First-principles data

rev-vdW-DF2 predicts that the Sc_Co defect 3.0 Å beneath the Co/Si-terminated (100) surface of CoSi has a signed vertical distance of Sc above the clean slab's top atoms of -2.62 Å, a Δr(Sc) relative to the lattice site of 0.45 Å, a Sc–Co NN distance of 2.50 Å, a Sc–Si NN distance of 2.52 Å, a partial charge on Sc from Bader analysis of 1.30 e and a maximal displacement magnitude among host atoms of 0.75 Å.

rev-vdW-DF2 predicts that one Sc atom replacing one Al atom 5.4 Å under the Al-terminated (110) face of Al3Ti has a signed vertical distance of Sc above the clean slab's top atoms of -5.27 Å, a Δr(Sc) relative to the lattice site of 0.08 Å, a Sc–Al NN distance of 2.78 Å, a Sc–Ti NN distance of 2.88 Å, a partial charge on Sc from Bader analysis of 1.08 e and a maximal displacement magnitude among host atoms of 0.16 Å.